Calculated properties

formula, symmetry, case, functional, remark, result
Ti3P2S3, P-62m, -, PET-OMAD-S (machine-learned potential), without LO-TO splitting, highest zone-center phonon frequency 428 cm-1
AlB12C2, R-3m, -, optB86b-vdW, doubtful: it includes the strain energy of another functional's geometry, formation energy -0.05 eV/atom
CdBeSSe, R3m, -, PBE+rVV10L, -, mean electron effective mass 0.16 m_e
CsCl-type RhIn, Pm-3m, -, SevenNet-0 (machine-learned potential), -, shear modulus (Hill average) 38.31 GPa; Young's modulus (Hill average) 106.3 GPa; elastic constant C11 185.6 GPa; elastic constant C12 143.8 GPa; elastic constant C44 57.39 GPa; Poisson's ratio (Hill average) 0.388
LaZnSbS, P4/nmm, -4.5% biaxial strain in the (100) plane, PBE, -, "energy relative to the unstrained cell 13.21 meV/atom; mean in-plane stress, positive in tension -1.958 GPa"
CdAl2O4, Fd-3m, on the lattice of ZnAl2O4, PBE, -, shear modulus (Hill average) 58.34 GPa; Young's modulus (Hill average) 163.2 GPa; elastic constant C11 307.8 GPa; elastic constant C12 250.3 GPa; elastic constant C44 93.37 GPa
InBN2, P3m1, -, LDA, -, mean electron effective mass 0.21 m_e
Cr3GeN, R-3m, -, PBE, -, net magnetic moment 0.00 μB/atom